DFT results

Formula, Space group, System, Theory, Remark, Result
monoclinic ZrO2, -, "pair made of a Cl dopant on an O site and a Sc dopant on a Zr site (ClO–ScZr), charge 0, on the O site with 3 Zr at 2.05 to 2.16 Å", DFT-r2SCAN, "such values missed their lab check, which had only other elements", initial-state Zr 3d core-level binding energy shift relative to the pristine crystal for an atom 3.1 Å from the defect center 0.16 eV; initial-state Zr 3d core-level binding energy shift relative to the pristine crystal for an atom 3.5 Å from the defect center 0.07 eV; initial-state Zr 3d core-level binding energy shift relative to the pristine crystal for an atom 4.3 Å from the defect center -0.07 eV
ordered Hf0.5Zr0.5O2, Pc, "pair made of a Ti dopant on a Hf site and H at an interstitial site (Ti_{Hf}–H_{i}), polar orthorhombic phase, Hf and Zr in alternate (001) planes, charge +1", DFT-r2SCAN, "such values missed their lab check, which had only other elements", initial-state Zr 3d core-level binding energy shift relative to the pristine crystal for an atom 3.1 Å from the defect center 0.18 eV